DFT results

PET-OMat-S (machine-learned potential) run on MnCoZn2 [I4/mmm], at 6 GPa finished: atomic volume = 12.4 Å³ per atom
LDA run on Mo2Au [I4/mmm] finished: atomic volume = 15.4 Å³ per atom
MACE-MPA-0 (machine-learned potential) run on Co1 Fe6 Rh1 [P-4m2] finished: elastic constant C44 = 58.25 GPa, polycrystalline Poisson's ratio ν (Hill average) = 0.297, speed of sound (longitudinal, polycrystalline) = 5.688 km/s, polycrystalline transverse sound velocity = 3.058 km/s, Debye temperature (elastic) = 442.4 K
MACE-MPA-0 (machine-learned potential) run on Cl5 K2 Ni1 [I4mm], same cell size and shape as Rb2NiCl5 finished: arithmetic mean of the Voigt and Reuss shear moduli = 6.35 GPa, polycrystalline Young's modulus (Hill) = 15.63 GPa, elastic constant C11 = 19.75 GPa, elastic constant C12 = 4.03 GPa, elastic constant C13 = 6.01 GPa, elastic constant C33 = 15.46 GPa
r2SCANh run on Br2 Li4 O1 [I4/mmm], -1% isotropic strain within the (110) plane finished: computed smallest direct gap = 6.476 eV
r2SCAN run on C4 Ta3 W1 [Pm-3m] finished: formation energy per atom = -0.48 eV atom⁻¹
r2SCAN run on ScWMo4 [C2/m] finished: electronic DOS in a window of about ±0.2 eV centered on the Fermi energy = 0.633 states/eV per atom
AM05 run on Pd3 Sc4 [R-3m] (remark: doubtful: it includes the strain energy of another functional's geometry) finished: formation energy per atom = -0.68 eV atom⁻¹
r2SCAN run on Ge1 Se3 Tl2 [P-1], -0.75% isotropic strain within the (001) plane finished: hole conductivity effective mass (directional harmonic mean) = 0.669 m0, strain-induced change in total energy = 0.421 meV per atom, direction-averaged in-plane stress σ_ip (positive for tension) = -0.224 GPa
HSE06 run on LaF3 [P63/mmc] finished: CBM effective mass = 3.65 m0
HSE06 run on Br6 Cs2 K1 Y1 [Fm-3m], +3.6% equibiaxial strain in (001), other strain components zero finished: CBM effective mass = 0.39 m0
PET-OMat-S (machine-learned potential) run on Hg4 Se2 Te5 Zn3 [R3m] finished: elastic constant C44 = 14.59 GPa, polycrystalline Poisson's ratio ν (Hill average) = 0.317, speed of sound (longitudinal, polycrystalline) = 3.003 km/s, polycrystalline transverse sound velocity = 1.556 km/s, Debye temperature (elastic) = 163.3 K
B3PW91 run on stillwellite-type PbBPO5, +2.4% equibiaxial strain in (10-10), other strain components zero finished: computed band gap E_g = 6.12 eV
PET-OMAD-S (machine-learned potential) run on As2 In7 P5 [I-4m2] finished: lowest zone-centre optic mode frequency (negative when imaginary) = 38.86 cm-1
PBEsol+D3 run on As1 Br1 C1 [R3m] finished: hole conductivity effective mass (directional harmonic mean) = 1.379 m0
PBEsol run on TaIrO4 [Pmn21] finished: atomic volume = 11.3 Å³ per atom
r2SCAN run on Zn3Hg5Se4Te4 [P3m1], Cm order with 50% unlike pairs finished: formation energy per atom = -0.37 eV atom⁻¹
PET-OMat-S (machine-learned potential) run on Cr4 Nb5 W1 [P4/mmm] finished: incompressibility = 204 GPa
BEEF-vdW run on MgCdHg2Te4 [P4mm] finished: computed band gap E_g = 0.00 eV
LDA+U run on Bi1 F5 Ni1 [C2/c], up-up-down-down magnetic structure finished: net magnetization = 0.00 μ_B/atom
PBEsol run on Ta1 Ti1 W5 [Fmm2] finished: lowest zone-centre optic mode frequency (negative when imaginary) = 50.70 cm-1
rev-vdW-DF2 run on Cr1 O6 Pd2 [C2/m], nonmagnetic calculation finished: atomic volume = 11.4 Å³ per atom
HSE06 run on Hf1 Rb4 Se4 [I-42m], same cell size and shape as Rb4HfS4 finished: average nearest-neighbor distance = 2.856 Å, mean first-shell distance at the Se site = 2.514 Å
PBEsol run on Pd2 Si2 U1 [I4/mmm], +1.2% isotropic strain within the (001) plane finished: net magnetization = 0.00 μ_B/atom